## Mg4Zn2S4TeSe (Cm), +4.5% shear strain between [001] and [010]
DFT (LDA) results
theoretical smallest direct gap: 2.390 eV

## Y2PbSnO6 (R-3), on the lattice of La2PbSnO6
hybrid DFT (HSE06) results
theoretical smallest direct gap: 4.138 eV

## CaCdNH (P6$_{3}$mc, hexagonal)
GW (G0W0@HSE06) results
theoretical smallest direct gap: 2.466 eV

## CsAuZnSe$_{2}$ (Cmme, orthorhombic)
HSE12 results
theoretical smallest direct gap: 3.145 eV

## Cl2FPbTl (P21/m, no. 11)
hybrid DFT (HSE06) results
theoretical smallest direct gap: 4.147 eV

## In$_{2}$PAs (R3m, rhombohedral), ε$_{biax}$ = +3% in the (0001) plane, all other strains zero
r2SCAN+D3(BJ) results
theoretical smallest direct gap: 0.166 eV

## orthorhombic perovskite KNbO$_{3}$, +2.25% [001]/[100] shear strain
HISS results
theoretical smallest direct gap: 5.236 eV

## MgP$_{2}$ (Pna2$_{1}$, orthorhombic)
HISS+SOC results
theoretical smallest direct gap: 2.609 eV

## Ga$_{3}$AlP$_{4}$ (P$\bar{4}$m2, tetragonal), (001)-plane biaxial strain: -1.5%
DD-r2SCANH results
theoretical smallest direct gap: 2.430 eV

## LaHS$_{2}$ (P2$_{1}$/m, monoclinic)
DFT (r2SCAN) results
theoretical smallest direct gap: 2.830 eV

## Al$_{2}$NP (Pmc2$_{1}$, orthorhombic)
DFT (PBEsol) results
theoretical smallest direct gap: 0.620 eV

## Cd4SSeTe2 (P3m1)
DFT (r2SCAN) results
theoretical smallest direct gap: 0.579 eV